First-principles data

Calculations on the etch step *WOF2 + *F → WOF3(g) (the W is an adatom, and takes F from the terrace) on W(110) with 0.9×10¹⁴ F/cm² on its terrace (1.13 nm² cell) with RPBE//r2SCAN+rVV10 (remark: not checked against measurements; the saddle may be that of another motion) yield an activation barrier of 0.53 eV and a reverse barrier (from the adsorbed products) of 0.36 eV. With r²SCAN, we obtain for an O atom (bonded to 3 In and 1 Zn at 2.05 to 2.18 Å) in amorphous In-Zn oxide (In:Zn = 2:1) (defect-free, quenched sample 8) (remark: such values missed their lab check; a learned potential made the glass) a quadrupole coupling C_Q of ¹⁷O of -1.13 MHz and a field-gradient asymmetry η of 0.71. Calculations on substitutional rhenium on the aluminum site in AlN (charge +3, spin 1/2, about Cs symmetry, nucleus: Al with 4 N at 1.85 to 2.01 Å, 3.22 Å from the atom with the most spin, mean of 2 alike) with PBEsol on HSE06 geometries yield a quadrupole coupling eQVzz/h of ²⁷Al of 11.5 MHz and a net spin on the atom (in its Voronoi cell) of 0.006 electrons. Calculations on gaseous MoCp2(OH) (name: bis(cyclopentadienyl)(hydroxo)molybdenum) with G0W0@ωB97X-D3(BJ)//ωB97X-D3(BJ) (remark: not checked against measurements) yield a binding energy of occupied level 1 (counted from the highest, with levels of like energy grouped) of 5.7 eV, a binding energy of occupied level 2 (counted from the highest, with levels of like energy grouped) of 5.9 eV, a binding energy of occupied level 3 (counted from the highest, with levels of like energy grouped) of 6.3 eV, a binding energy of occupied level 4 (counted from the highest, with levels of like energy grouped) of 8.9 eV, a binding energy of occupied level 5 (counted from the highest, with levels of like energy grouped) of 9.1 eV and a binding energy of occupied level 6 (counted from the highest, with levels of like energy grouped) of 9.5 eV. Calculations on an O atom (neighbours Zn at 1.84 Å (which has 4 O), In at 2.01 Å (5 O), In at 2.06 Å (5 O); 2.86 Å from the defect) at an O vacancy holding one H (charge +1; as H on metal; the missing O was bonded to 2 In, 1 Ga and 1 Zn; nearest metals Ga at 1.8 Å, Zn at 2.3 Å, In at 2.6 Å, In at 2.9 Å and In at 3.1 Å) in amorphous In-Ga-Zn-O (In:Ga:Zn = 3:1:1) with HSE06 on r2SCAN geometries (remark: such values missed their lab check; a learned potential made the glass) yield a quadrupole coupling C_Q of ¹⁷O of 4.30 MHz and a field-gradient asymmetry η of 0.44. With r2SCAN+rVV10, we obtain for polar orthorhombic (Pca21) Hf0.5Zr0.5O2 with Sc on 9.38% of the cation sites and V on 9.38% of the cation sites (stress-free, one quasi-random Hf13Zr13Sc3V3O64 cell) a volume per cation site of 33.33 Å³ and a mean polar displacement of the anions from their fluorite sites of 0.241 Å. Calculations on a niobium–vacancy defect pair (Nb_Hf–V_O) in monoclinic HfO2 (No. 14) (charge -1, spin 1, on the O site with 4 Hf at a mean 2.20 Å, about C1 symmetry, nucleus: O with 3 Hf at 2.04 to 2.13 Å, 3.52 Å from the atom with the most spin) with HSE06 yield an isotropic ¹⁷O hyperfine coupling a of -3.35 MHz, an axial ¹⁷O hyperfine coupling b (A∥ = a + 2b) of -1.43 MHz, a net spin on the atom (in its Voronoi cell) of 0.030 electrons, a net s spin on the atom (in its PAW sphere) of 0.001 electrons and a net p spin on the atom (in its PAW sphere) of 0.012 electrons. With DD-PBE0 on HSE06 geometries, we obtain for a magnesium–magnesium defect pair (Mg_Ti–Mg_Ti) in rutile (TiO2) (charge -1, spin 1/2, about C1 symmetry, nucleus: Ti with 6 O at 1.80 to 2.16 Å, 2.16 Å from the atom with the most spin) (remark: this charge is never the stable one) an isotropic ⁴⁷Ti hyperfine coupling a of 1.16 MHz, an axial ⁴⁷Ti hyperfine coupling b (A∥ = a + 2b) of -0.04 MHz, a quadrupole coupling eQVzz/h of ⁴⁷Ti of -42.7 MHz and a net spin on the atom (in its Voronoi cell) of -0.006 electrons. With r²SCAN, we obtain for a sulfur–vacancy defect pair (S_As–V_Ga) in GaAs (charge -2, atom: S with 3 Ga at 2.37 Å, part of the defect) a Bader charge of S (ground state) of -0.83 e. Calculations on the Cu impurity on the (111) surface of Co (No. 225) (unreconstructed, with the B step (close-packed, with a triangular microfacet), on the vicinal (332) surface with terraces 11.3 Å wide, one Cu per 7.3 Å of step, with Cu in place of a top-layer Co atom in the terrace's middle) with PBEsol yield a height above the unrelaxed terrace of 0.11 Å and a shortest Cu-Co distance of 2.45 Å. Calculations on the reaction O-SiH2(NHtBu)* + O → O-SiH(NHtBu)* + OH (hydrogen abstraction by a radical; following O-H* + SiH2(NHtBu)2 → O-SiH2(NHtBu)* + tBuNH2; the grafted Si is bonded to one O of the surface) on low-cristobalite SiO2(101) carrying 4.9 single (Q³) SiOH groups per 100 Å² (1.63 nm² cell) with rev-vdW-DF2//r2SCAN+rVV10 (remark: not checked against measurements; no saddle was found) yield an overall barrier (largest rise from any state to a later one, desorption included) of 0.27 eV. With HSE06, we obtain for wz-Zn0.67Mg0.33O with La and compensating vacancies on 4.17% and 2.08% of the cation lattice sites, respectively (stress-free, one quasi-random Zn29Mg16La2O48 cell) (remark: not checked against measurements) a static permittivity perpendicular to c (at fixed strain) of 7.51 and a static permittivity along c (at fixed strain) of 9.50. Calculations on a Zn atom (bonded to 4 O; 3.61 Å from the defect) at an O vacancy (charge +2; the missing O was bonded to 2 Ga and 2 Zn; nearest metals Ga at 1.9 Å, Zn at 2.4 Å, Ga at 2.4 Å, Zn at 2.5 Å and Zn at 3.6 Å) in amorphous In-Ga-Zn-O (In:Ga:Zn = 2:1:3) with r²SCAN (remark: such values missed their lab check; a learned potential made the glass; includes a lasting rearrangement of the glass) yield a quadrupole coupling C_Q of ⁶⁷Zn of 29.1 MHz and a field-gradient asymmetry η of 0.46. Calculations on an O atom (neighbours Zn at 2.03 Å (which has 5 O), In at 2.14 Å (6 O), Zn at 2.15 Å (4 O), In at 2.19 Å (5 O)) in indium zinc oxide (amorphous, 1 In per 2 Zn) (defect-free, quenched sample 4, 1 eV broadening, energy scale calibrated to ZnO's measured peak) with r2SCAN with a full core hole (remark: such values missed their lab check; a learned potential made the glass) yield an onset of the O K-edge absorption (where the cross-section reaches 0.25 Mb) of 531.48 eV, a centroid of the O K-edge absorption (over 528 to 548 eV) of 538.38 eV, a peak energy of the O K-edge absorption (1st of 2 peaks) of 533.8 eV and a peak energy of the O K-edge absorption (2nd of 2 peaks) of 539.3 eV. With r2SCAN+rVV10, we obtain for substitutional P on a Si site at the tetragonal MoSi2(110)/bilayer-graphene coincidence interface (one solute atom per 0.71 nm², matched at 4:13 surface cells, rotated by 13.9°, graphene strained by 2.1% and 1.8%) (remark: not checked against measurements; an idealized interface, with no sites tried inside the graphene) a free-surface segregation energy from a substitutional site in bulk MoSi2 (negative if bound) (solute on the MoSi2 fracture surface) of -0.36 eV. With DD-PBE0 on HSE06 geometries, we obtain for substitutional manganese on the silicon site in zinc-blende SiGe (No. 216) (an ordered alloy, charge +1, spin 1, about Td symmetry, nucleus: Si with 4 Ge at 2.40 Å, 7.86 Å from the atom with the most spin, mean of 12 alike) (remark: may be spin-contaminated; the isotropic part lacks core polarization) an isotropic ²⁹Si hyperfine coupling a of 0.53 MHz and an axial ²⁹Si hyperfine coupling b (A∥ = a + 2b) of 0.75 MHz. With PBEsol ΔSCF on r2SCAN+rVV10 geometries, we obtain for a surface Zn atom (bonded to O and 2 F, and to O of the adsorbate; 0.3 Å below the adsorbate-free surface's top heavy atom) beside intact adsorbed acetylacetone (enol) on fluorinated wurtzite ZnO(10-10), with 11.9 F per nm² (coverage 0.75 per nm²) (remark: its lab check passed, but had no case like this; the surface is metastable, as it has a lower form; its calibration, in a metal, may not carry over; at best metastable, as a reacted form is lower; a bond of the surface opens) a core-level Zn 2p3/2 binding energy (from the vacuum level of the adsorbate-free surface, calibrated to one measured line) of 1028.27 eV. With harmonic transition-state theory on rev-vdW-DF2, we obtain for the bond-breaking step RuOF4* → RuF4* + O* on zinc-precovered ruthenium (0001), 15.7 Zn nm⁻² (1.02 nm² cell) (remark: this method missed its lab check on clean surfaces' barriers; an adsorbed state may be short-lived; the barrier may be far too high, as the path may not begin at the reactant's lowest pose; may be too fast, as any rise to the separated fragments isn't counted) a log10 of the forward rate constant in s⁻¹ (200 °C) of 7.1, a log10 of the forward rate constant in s⁻¹ (300 °C) of 7.9 and a log10 of the forward rate constant in s⁻¹ (400 °C) of 8.4. With r²SCAN, we obtain for a carbon–scandium defect pair (C_Si–Sc_Si) in 4H-SiC (No. 186) (4H polytype, charge -1, C1 symmetry, local vibrational mode: the 2nd highest of 5, mostly of atoms other than the defect's C, in a phonon gap) (remark: its lab check passed, but had no case like this) a harmonic wavenumber of 710 cm-1 and a harmonic wavenumber (96-site cell, one k-point) of 707 cm-1. Calculations on adsorbed WBr5 on the Si-terminated tetragonal-phase WSi2(112) slab with a preadsorbed N(CH3)2 coverage of 3.2 nm⁻² (1.24 nm² cell) with rev-vdW-DF2 (remark: this method missed its lab check on clean surfaces) yield an adsorption energy (negative if bound) of -1.77 eV and a change in adsorption energy from the clean surface (positive if weaker) of 1.65 eV. Calculations on t-PbZr0.5Ti0.5O3(001) (space group P4mm) between Ir-terminated IrAl(001) electrodes in short circuit (16 cation planes thick, ending in (Zr,Ti)O2 below and PbO above, ordered alloy, CsCl-type IrAl strained to fit the film, abrupt single-domain model, polarized toward the top interface, at the interface that the polarization points away from) with r2SCAN+rVV10 (remark: not checked against measurements; the electrode is strained by up to 5.7%) yield an areal density of contacts from the film's O to the electrode's Ir of 12.6 per nm², a shortest length of contacts from the film's O to the electrode's Ir of 2.05 Å, a mean length of contacts from the film's O to the electrode's Ir of 2.06 Å, an areal density of contacts from the film's Zr to the electrode's Ir of 12.6 per nm², a shortest length of contacts from the film's Zr to the electrode's Ir of 3.07 Å and a mean length of contacts from the film's Zr to the electrode's Ir of 3.08 Å. Calculations on the gas-phase reaction [ZnHMe]2 → 2 ZnHMe with a collision-limit estimate on PBE0-D3(BJ) (remark: not checked against measurements) yield a log10 of an upper bound on the high-pressure rate constant in s⁻¹ (200 °C) of 11.5, a log10 of an upper bound on the high-pressure rate constant in s⁻¹ (300 °C) of 12.4 and a log10 of an upper bound on the high-pressure rate constant in s⁻¹ (400 °C) of 13.1. With LDA, we obtain for gallium-doped ZrO2, monoclinic P21/c polymorph, 6.25% cation-site substitution, 1.56% of O sites vacant as compensation (clamped to the polar phase's (001) plane at -2% biaxial strain, in its own lowest orientation, one quasi-random Zr30Ga2O63 cell) (remark: not checked against measurements) an energy relative to the polar Pca21 film of -21.1 meV per formula unit. Calculations on Be on C's site next to O on C's site in C (Fd-3m) (in its lowest form at each charge) with HSE06 yield a change in formation energy at a hydrostatic volume change of -1.5% (charge -1, Fermi level at the valence band top) of 242 meV, a change in formation energy at a hydrostatic volume change of +1.5% (charge -1, Fermi level at the valence band top) of -243 meV, a change in formation energy at -2% biaxial strain in the (001) plane in the most favourable orientation (charge -1, Fermi level at the valence band top) of 255 meV, a change in formation energy at +2% biaxial strain in the (001) plane in the most favourable orientation (charge -1, Fermi level at the valence band top) of -922 meV, a change in formation energy at -1% strain under uniaxial stress along [110] in the most favourable orientation (charge -1, Fermi level at the valence band top) of 9 meV and a change in formation energy at +1% strain under uniaxial stress along [110] in the most favourable orientation (charge -1, Fermi level at the valence band top) of -319 meV. Calculations on the Ru-doped Σ13 (510)[001] symmetric tilt GB in fcc Cu (substituting for Cu, 1.02 solute atoms per nm²) with PBEsol + Landauer transport (remark: the same calculation in r2SCAN missed its lab check on pure metals' clean boundaries; what a magnetic solute adds depends strongly on the functional; the functionals differ on the solute's moment; may not be converged; its magnetic state is unsure) yield a specific resistance of one spin channel alone (spin up) of 0.523 fΩ m² and a specific resistance of one spin channel alone (spin down) of 0.523 fΩ m². Calculations on the recoil ejection of InF from the surface of fluorinated bixbyite In2O3(111), with 10.1 F per nm² (kick along the outward normal to the group InF as a whole with ligands that it shared with its neighbours, which has 2 In-O, 3 In-F and 1 F-In bonds to the surface and whose In lies 1.32 Å below the highest atom, 1.78 nm² cell at 0 K) with PBEsol on r2SCAN geometries (remark: not checked against measurements) yield a frozen-atom removal energy (to take neutral InF far away with every atom frozen) of 9.01 eV. With HSE06, we obtain for Ge on Y's site next to Zr on Y's site in cubic Y2O3 (Ia-3) (charge +1, spin 1/2, on the Y site with 6 O at a mean 2.28 Å and the Y site with 6 O at a mean 2.28 Å, about C1 symmetry, nucleus: Zr with 6 O at 2.00 to 2.21 Å, part of the defect, 3.87 Å from the atom with the most spin) (remark: this charge is never the stable one; the isotropic part is numerically unsure by about 3 MHz; the isotropic part lacks core polarization) a principal ⁹¹Zr hyperfine value (smallest in size) of 1.11 MHz, a principal ⁹¹Zr hyperfine value (middle in size) of 1.37 MHz and a principal ⁹¹Zr hyperfine value (largest in size) of 1.90 MHz. With r2SCAN molecular dynamics, we obtain for one impact of a neutral 25 eV Xe atom on Si(100)-(2×1), with one H on each dimer atom (incident along the normal, on a line that passes 1.92 Å from Si 1.2 Å below the top and 0.14 Å from Si 2.5 Å below the top, slab at 0 K, depths below the host's highest atom, negative above it) (remark: one trajectory, not a mean) a gain in potential energy (at 63.9 fs) of 8.19 eV, a gain in potential energy (at 68.3 fs) of 9.42 eV, a gain in potential energy (at 162.4 fs) of 17.66 eV, a gain in potential energy (at 279 fs) of 15.72 eV, a gain in potential energy (at 404.4 fs) of 15.21 eV and a gain in potential energy (at 571.6 fs) of 14.30 eV. With ωB97M-V/C-PCM//B3LYP-D4 with no outer waters and a literature proton hydration energy, we obtain for the aqueous equilibrium [Co(C5H7O2)(H2O)4]²⁺ ⇌ [Co(C5H7O2)(OH)(H2O)3]⁺ + H⁺ (ligand, in any protonation state: acetylacetonate) (remark: the same calculation in ωB97M-V/SMD missed its lab check) a pKa at 25 °C of -5.1. Calculations on In dissolved in Nb2N (No. 162) (rich limits set by the pure elements or spontaneous vacancies, ignoring other compounds) with r²SCAN (remark: not checked against measurements; a lower, disordered structure isn't counted; this route is in doubt) yield an equilibrium activation energy of diffusion as an interstitial, from its most stable site (Nb-rich) of 6.40 eV and an equilibrium activation energy of diffusion as an interstitial, from its most stable site (N-rich) of 7.98 eV. With r²SCAN, we obtain for a free-standing 1.3 nm thick (0001) film of TaN (P-6m2) (9 atomic layers, both faces Ta-terminated, with 6.7 O atoms/nm² adsorbed in an ordered layer on the top face, 300 K, current along [11-20]) (remark: not checked against measurements; a slightly lower magnetic state may exist; for the clean film: magnetic here, unlike the bulk, perhaps spuriously; for the clean film: functionals differ widely on its moments; for the clean film: not relaxed again in its lowest spin state; for the clean film: another spin state competes) a ratio to the clean film's ballistic conductance (along the same crystal direction) of 1.25. With binary-encounter-Bethe (BEB) theory on G0W0 levels//ωB97X-D3(BJ), we obtain for gaseous InH3(SMe2) (name: (dimethyl sulfide)trihydridoindium) (remark: not checked against measurements) a total electron-impact ionization cross section at 70 eV of 15.9 Å², a total electron-impact ionization cross section at 100 eV of 15.2 Å², a total electron-impact ionization cross section at 200 eV of 12.0 Å², a total electron-impact ionization cross section at 500 eV of 7.04 Å² and a total electron-impact ionization cross section at 1000 eV of 4.29 Å².